{"compound": "low-density a-InGaZnO4 (ρ = 4.75 g/cm³)", "system": "O atom (bonded to 2 In and 1 Zn; 1.70 Å from the defect) at interstitial H (charge +1; as a hydroxyl; nearest metals Ga at 2.5 Å, Ga at 2.5 Å, Zn at 2.6 Å, In at 2.9 Å and In at 3.2 Å)", "method": "r²SCAN", "remark": "not checked against measurements; a learned potential made the glass; the structure isn't a minimum in HSE06; without the cell's charged background, about 0.2 eV higher per unit of positive charge; with the core hole its sign may differ", "ΔE_B(O 1s, initial state) with respect to the pristine-film O average [eV]": 0.32, "initial-state contribution to the O 1s binding energy shift, referenced to the same atom with no defect present [eV]": 0.70}